DFT results

With GGA-PBE, we obtain for VTa₂Si₆ (C222, no. 21) a lattice constant a of 4.717 Å, a length of lattice vector b of 8.275 Å, a unit-cell edge length c of 6.531 Å, a ρ of 7.574 g/cm^3, an average nearest-neighbor distance of 2.537 Å and a d_min(Si–first shell) of 2.516 Å.
With optB88-vdW, we obtain for MoReSe₄ (P3̄m1, no. 164) (cell parameters taken from SnMoSe₄) a density of states N(E) averaged over approximately EF ± 0.4 eV of 0.410 states/eV per atom.
When TiZrO4 (Pbcn) is measured, the refractive index is 2.2 (film, at 500 nm). With LDA, we obtain for TiZrO₄ (I4̄m2, no. 119) (biaxial ε∥ = +1%, (001) plane) a relative permittivity εr (electronic contribution, averaged over directions) of 5.641, a n∞ (orientational average) of 2.375 and an extraordinary minus ordinary refractive index of -0.152.
Calculations on Zn5Se2Te3 (Cm) with GLLB-SC yield a mh* (harmonic average over directions) of 0.221 m0.
With WC, we obtain for SbTe₂I (Pmma, no. 51) a calculated bandgap energy of 0.0 eV.
With HSE06@PBE, we obtain for Li2CdZnF6 (R3) (-1% biaxial strain in the (11-20) plane) a calculated Eg^dir of 6.303 eV.
With r²SCAN, we obtain for TiGeSi₂O₈ (Immm, no. 71) (biaxial ε∥ = +2%, (100) plane) a calculated bandgap energy of 2.2 eV.
Calculations on Mo₃WTe₈ (P6̄m2, no. 187) (uniaxially strained by +3% along [11̄00], zero transverse strain) with rVV10 (remark: doubtful) yield an electron band mass of 0.87 m0.